Computed values

(La, Ta)-codoped t-ZrO2 (P42/nmc) with dopants on 6.25% and 6.25% of cation sites, respectively, no applied stress, one SQS realization with cell contents Zr28La2Ta2O64
functional: DFT (r2SCAN)
remark: the same calculation in r2SCAN+rVV10 missed its lab check
energy relative to the polar o-phase (Pca2_1): 9.5 meV per formula unit